The (010) surface of RuCuBC (Amm2) (7.0 Å film) was studied in rev-vdW-DF2 (remark: doubtful: it includes the strain energy of another functional's geometry), where its surface energy equals 2.00 J/m2. Within PBEsol, monoclinic Au5CuSn6 (C2/m) is found to have a density of states within about 0.4 eV of the Fermi level of 0.398 states/eV per atom. the (100) tetragonal In3Ga2As5 surface (I-4m2) (6.4 Å film) was studied in LAK, where its electron affinity equals 4.40 eV. Within PBEsol, Co substituting for Si in zinc-blende SiGe (F-43m) (1 in 16) is found to have a calculated gap between filled and empty levels of 0.000 eV. Within PBE+rVV10L, an ultrathin sheet of brucite (MgH2O2) (1 layer) is found to have an electron affinity of 1.28 eV. A sheet of Hf2SSe3 (Pm) (3 layers) was studied in LDA, where its hole mass (harmonic mean over directions) equals 0.183 m_e. Within r2SCAN+rVV10, N at the O position (site 1 of 3) in thortveitite-type Cd2V2O7 (1 in 21) is found to have a net spin moment of the cell of 1 μB and a largest spin moment on one atom of 0.509 μB. Within LDA, the (11-20) trigonal InGa2AlSb4 surface (P3m1) (6.6 Å film) is found to have an ionization potential of 5.08 eV. A (0001) surface slab of Sb (about 7 Å thick, with Sn for the outermost Sb) was studied in PBEsol, where its work function equals 4.40 eV. A neutral H interstitial in 2H-WSe2 (P63/mmc) (under +0.8% of biaxial strain in the (0001) plane, 24-atom cell) was studied in PBE+D3(BJ), where its largest shift of a host atom equals 0.087 Å. Within RPBE, neutral interstitial H in tetragonal NiS (P4_2/mmc) (32-atom cell, S-rich) (remark: doubtful: it includes the strain energy of another functional's geometry) is found to have a formation energy of -0.16 eV. Within SevenNet-0 (machine-learned potential), the (100) orthorhombic Au3In surface (Pmmn) (9.4 Å film) is found to have a surface energy of 0.35 J/m2. Within PBEsol, orthorhombic Ti2TaVSi4 (Pmm2) is found to have a density of states within about 0.4 eV of the Fermi level of 0.575 states/eV per atom. tetragonal AgPt (P4/mmm) was studied in PET-OMAD-S (machine-learned potential) (remark: doubtful: the cell and its end members may not have kept one structure), where its energy of mixing from Pt and Ag in the Fm-3m structure equals 67.57 meV/atom. Within PBE, the (11-20) surface of PtPdSi4 (R-3m) (4.4 Å film) is found to have a mean distance to the nearest neighbour of 2.483 Å, a distance between the film's outermost nuclei of 2.155 Å and a shortest distance between two atoms of 2.473 Å. Within LDA, an ultrathin sheet of monoclinic NbSnS2Se2 (P2/m) (1 layer) (remark: doubtful: the cell's symmetry or starting geometry may have kept it from a lower structure) is found to have a density of states within about 0.2 eV of the Fermi level of 0.479 states/eV per atom.